DFT results

CH$_{2}$C(O)O* on Ir(111)
functional: rev-vdW-DF2
shortest bond from adsorbate C to surface Ir: 2.16 Å
shortest bond from adsorbate O to surface Ir: 2.08 Å
C-H bond length within the adsorbate: 1.09 Å
C-C bond length within the adsorbate: 1.46 Å
C-O bond length within the adsorbate: 1.31 Å

(101) face of alpha-cristobalite SiO$_{2}$ carrying 4.9 hydroxyls per square nanometre as single silanols, Cl atom (in Cl3Si; bonded to Si; one of 3 alike) of the adsorbed product of the step O-SiMe3* + SiCl4 → O-SiCl3* + SiMe3Cl (earlier: SiMe3(NMe2) binds at O-H and loses NMe2 as HNMe2), surface concentration Γ = 0.61 nm⁻²
functional: r2SCAN on r2SCAN+rVV10 geometries
remark: the product may have lower forms
Bader charge of Cl (ground state): -0.74 e
Bader charge of Cl (with the core hole, counting its charge): 0.04 e
adsorbate's gain of Bader electrons with the core hole (which overstates the charge transfer): 0.09
range of the initial-state Cl 2p3/2 shifts over the like atoms (highest less lowest): 0.16 eV

amorphous mixed oxide of indium, gallium and zinc in the atomic proportions 5:1:6, In atom (bonded to 5 O; 2.74 Å from the defect) at an O vacancy holding one H (charge +1; as H on metal; the missing O was bonded to 1 In, 1 Ga and 1 Zn; nearest metals Zn at 1.8 Å, Ga at 2.0 Å, In at 2.7 Å, Zn at 3.3 Å and Zn at 3.4 Å)
functional: r2SCAN
remark: not checked against measurements; a learned potential made the glass; without the cell's charged background, about 0.2 eV higher per unit of positive charge; with the core hole its sign may differ
initial-state In 1s binding-energy shift (relative to its element's mean in the defect-free film): 0.41 eV
initial-state In 1s binding-energy shift (relative to the same atom without the defect): 0.06 eV

surface reaction CH$_{3}$CH_ads → CH$_{3}$C_ads + H_ads on single-crystal Ru(10$\bar{1}$1)
functional: rev-vdW-DF2
remark: this method missed its lab check
activation barrier from the adsorbed reactant: 0.06 eV

gas-phase insertion reaction of SiH$_{2}$ with TaF$_{5}$ giving Ta(SiH$_{2}$F)F$_{4}$
functional: PW6B95-D3(BJ)//ωB97X-D3(BJ)
remark: the same calculation in ωB97M-V missed its lab check on transition metals' reaction enthalpies
reaction enthalpy at 298 K: -179.2 kJ/mol

CsCl-type ScIr
functional: r2SCAN
lattice constant a: 3.212 Å
lab value: a = 3.205 Å (CsCl type)

clean Cu(111) surface, reaction MoCp2H2 → C10H11Mo* + H* (by C-H scission; MoCp2H2 = bis(cyclopentadienyl)dihydridomolybdenum), 0.88 nm² supercell
functional: r2SCAN+rVV10
remark: this method missed its lab check on barriers
activation barrier (from the adsorbed state): 0.70 eV
transition-state energy (relative to the separated reactants): -0.73 eV

zinc-blende InP, Y at the In position (Y$_{In}$), charge q = 0, n$_{def}$ = 1×10²⁰ cm⁻³
functional: r2SCAN + T-matrix and Boltzmann transport
remark: this method missed its lab check
reduction of the lattice thermal conductivity at 300 K: 57 %
added thermal resistivity at 300 K: 21 m K/kW

zincite (ZnO), C at the O position (C$_{O}$), charge -1, spin 1/2, about C1 symmetry, nucleus: O with 4 Zn at 1.96 to 2.04 Å, 3.19 Å from the atom with the most spin
functional: HSE06
isotropic ¹⁷O hyperfine coupling a: -25.7 MHz
axial ¹⁷O hyperfine coupling b (A∥ = a + 2b): -5.89 MHz
quadrupole coupling eQVzz/h of ¹⁷O: -0.24 MHz
field-gradient asymmetry η: 0.12
net spin on the atom (in its Voronoi cell): 0.037 electrons
net s spin on the atom (in its PAW sphere): 0.003 electrons

antipolar Pbca ZrO$_{2}$ (001) slab in vacuum (8 cation layers), indices in the a, b, c = 10.1, 5.3, 5.1 Å setting, adsorbate-free
functional: r2SCAN+rVV10
remark: not checked against measurements
mean cation Bader charge in cation layer 1 (counted from the surface, mean of both faces): 2.59 e
mean cation Bader charge in cation layer 2 (counted from the surface, mean of both faces): 2.67 e
mean cation Bader charge in cation layer 3 (counted from the surface, mean of both faces): 2.68 e
mean cation Bader charge in cation layer 4 (counted from the surface, mean of both faces): 2.68 e

NiSi (Pnma), randomly distributed O interstitials, defect-to-lattice-site ratio 3.1:100
functional: PBEsol
remark: a cell changed shape, which a film might not allow
density of states at the Fermi level: 0.28 states/(eV atom)

Al-doped polar orthorhombic HfO$_{2}$ (Pca2₁) with Al on 6.25% of cation sites and charge-compensating vacancies on 1.56% of O sites, (111) film, 0% epitaxial strain, one Hf$_{30}$Al$_{2}$O$_{63}$ SQS supercell
functional: r2SCAN
remark: not checked against measurements
lattice constant a: 5.250 Å
lattice constant b: 5.009 Å
lattice constant c: 5.038 Å